Q: What does HSE give for cobalt substituting for iron (Co(Fe)) in D019 GaFe3 (site fraction 1/18) (remark: doubtful: it includes the strain energy of another functional's geometry)?
A: The substitution energy is -0.41 eV.